{"formula": "tetragonal Pb2NbTiO6", "sg": "P4/mmm", "xc": "DFT (PBE)", "lowest q = 0 optical phonon frequency ν_opt (minus sign if imaginary) [cm⁻¹]": -36.68}
{"formula": "orthorhombic VTi2NbSi8", "sg": "Amm2", "xc": "PET-OMAD-S (machine-learned potential)", "lowest q = 0 optical phonon frequency ν_opt (minus sign if imaginary) [cm⁻¹]": 133.1}
{"formula": "trigonal Y2SbTe2S", "sg": "P-3m1", "xc": "MACE-MPA-0 (machine-learned potential)", "lowest q = 0 optical phonon frequency ν_opt (minus sign if imaginary) [cm⁻¹]": -26.51}
{"formula": "hexagonal NbTiSi2", "sg": "P-6m2", "xc": "DFT (PBE)", "lowest q = 0 optical phonon frequency ν_opt (minus sign if imaginary) [cm⁻¹]": 145.3}
{"formula": "rhombohedral ZnGeN2", "sg": "R3m", "xc": "PET-OMAD-S+D3(BJ) (machine-learned potential)", "lowest q = 0 optical phonon frequency ν_opt (minus sign if imaginary) [cm⁻¹]": 118.1}
{"formula": "rhombohedral Cd2SSe", "sg": "R3m", "case": "under biaxial strain of +1.5% in the (0001) plane, other dimensions fixed", "xc": "DFT (PBEsol)", "lowest q = 0 optical phonon frequency ν_opt (minus sign if imaginary) [cm⁻¹]": 40.18}
{"formula": "Pb2BiTaO6", "sg": "P4/mmm", "xc": "DFT (PBE)", "lowest q = 0 optical phonon frequency ν_opt (minus sign if imaginary) [cm⁻¹]": -251.5}
{"formula": "rhombohedral NaLiTaNbO6", "sg": "R3", "xc": "SevenNet-l3i5+D3(BJ) (machine-learned potential)", "lowest q = 0 optical phonon frequency ν_opt (minus sign if imaginary) [cm⁻¹]": 134.4}
{"formula": "monoclinic MoNbAl4", "sg": "P2", "xc": "PET-MAD-S 1.6 (machine-learned potential)", "lowest q = 0 optical phonon frequency ν_opt (minus sign if imaginary) [cm⁻¹]": -93.12}
{"formula": "Cd2ZnTe3", "sg": "I-4m2", "xc": "bond-order (force field)", "lowest q = 0 optical phonon frequency ν_opt (minus sign if imaginary) [cm⁻¹]": 59.94}
{"formula": "orthorhombic AlB3N3P", "sg": "Imm2", "xc": "rev-vdW-DF2", "lowest q = 0 optical phonon frequency ν_opt (minus sign if imaginary) [cm⁻¹]": -147.2}
{"formula": "LaSmCuO4", "sg": "I4mm", "xc": "MACE-MPA-0 (machine-learned potential)", "lowest q = 0 optical phonon frequency ν_opt (minus sign if imaginary) [cm⁻¹]": 112.4}
{"formula": "monoclinic SnWO5", "sg": "Pm", "xc": "PET-OMat-S (machine-learned potential)", "lowest q = 0 optical phonon frequency ν_opt (minus sign if imaginary) [cm⁻¹]": 51.43}
{"formula": "tetragonal Sc2PBr", "sg": "P4/mmm", "xc": "DFT (PBE)", "lowest q = 0 optical phonon frequency ν_opt (minus sign if imaginary) [cm⁻¹]": 50.57}
{"formula": "Hf2GeSiO8", "sg": "C2", "xc": "MACE-MPA-0 (machine-learned potential)", "lowest q = 0 optical phonon frequency ν_opt (minus sign if imaginary) [cm⁻¹]": 43.91}
{"formula": "cubic Tl3NbSe4", "sg": "I-43m", "case": "using the Tl3VSe4 cell parameters", "xc": "DFT (PBE)", "lowest q = 0 optical phonon frequency ν_opt (minus sign if imaginary) [cm⁻¹]": 30.72, "⟨ε∞⟩": 8.251, "polarization-averaged long-wavelength refractive index": 2.872, "signed birefringence (nε − nω)": 0.000}
{"formula": "rhombohedral Ir8GeSi7", "sg": "R3", "xc": "SevenNet-l3i5 (machine-learned potential)", "lowest q = 0 optical phonon frequency ν_opt (minus sign if imaginary) [cm⁻¹]": 22.02}
{"formula": "CdTe", "case": "under biaxial strain of -1% in the (001) plane", "xc": "Stillinger-Weber (force field)", "lowest q = 0 optical phonon frequency ν_opt (minus sign if imaginary) [cm⁻¹]": 204.5}
{"formula": "AuBr", "case": "sheet, +1% biaxial strain in its plane", "xc": "DFT (PBE)", "lowest q = 0 optical phonon frequency ν_opt (minus sign if imaginary) [cm⁻¹]": 30.39}
{"formula": "ZrSnS4", "case": "nanosheet, +1.5% in-plane uniaxial strain perpendicular to the shortest lattice vector", "xc": "PET-MAD-S 1.6+D3(BJ) (machine-learned potential)", "lowest q = 0 optical phonon frequency ν_opt (minus sign if imaginary) [cm⁻¹]": 55.48}
{"formula": "tetragonal TlAl2CSb", "sg": "P4mm", "xc": "rev-vdW-DF2", "lowest q = 0 optical phonon frequency ν_opt (minus sign if imaginary) [cm⁻¹]": 39.74}
{"formula": "Mg2CdZnS4", "sg": "Cm", "xc": "MACE-MPA-0 (machine-learned potential)", "lowest q = 0 optical phonon frequency ν_opt (minus sign if imaginary) [cm⁻¹]": 52.37}
{"formula": "rhombohedral MgZnO2", "sg": "R-3m", "xc": "DFT (PBE)", "lowest q = 0 optical phonon frequency ν_opt (minus sign if imaginary) [cm⁻¹]": 149.6}
{"formula": "tetragonal Ba3ZrTi2S9", "sg": "P4mm", "xc": "SevenNet-l3i5 (machine-learned potential)", "lowest q = 0 optical phonon frequency ν_opt (minus sign if imaginary) [cm⁻¹]": -81.59}
{"formula": "rhombohedral W3Mo3Co7", "sg": "R3m", "xc": "EAM (force field)", "lowest q = 0 optical phonon frequency ν_opt (minus sign if imaginary) [cm⁻¹]": 69.75}
{"formula": "tetragonal Fe3Pd2", "sg": "I4/mmm", "xc": "PET-OMat-S (machine-learned potential)", "lowest q = 0 optical phonon frequency ν_opt (minus sign if imaginary) [cm⁻¹]": 98.65}
{"formula": "monoclinic Ga2NbSbO8", "sg": "Cm", "xc": "DFT (PBEsol)", "lowest q = 0 optical phonon frequency ν_opt (minus sign if imaginary) [cm⁻¹]": 97.51, "⟨ε∞⟩": 4.407, "polarization-averaged long-wavelength refractive index": 2.099}
{"formula": "tetragonal GeO2", "case": "uniaxial [100] strain of +1.6%, laterally clamped", "xc": "rigid-ion Morse (force field)", "lowest q = 0 optical phonon frequency ν_opt (minus sign if imaginary) [cm⁻¹]": 215.0}
{"formula": "monoclinic GeCSi10", "sg": "Cm", "case": "+2.25% shear deformation between [010] and [001]", "xc": "GFN1-xTB (tight binding)", "lowest q = 0 optical phonon frequency ν_opt (minus sign if imaginary) [cm⁻¹]": 39.46}
{"formula": "orthorhombic GeSiO3", "sg": "Amm2", "xc": "SevenNet-0 (machine-learned potential)", "lowest q = 0 optical phonon frequency ν_opt (minus sign if imaginary) [cm⁻¹]": -94.82}
{"formula": "trigonal Sn2PtS5Se", "sg": "P3m1", "xc": "PET-OMat-S+D3(BJ) (machine-learned potential)", "lowest q = 0 optical phonon frequency ν_opt (minus sign if imaginary) [cm⁻¹]": 26.88}
{"formula": "trigonal CdZrCSe", "sg": "P3m1", "case": "uniaxial [0001] strain of -1%", "xc": "DFT (PBE)", "lowest q = 0 optical phonon frequency ν_opt (minus sign if imaginary) [cm⁻¹]": 73.43}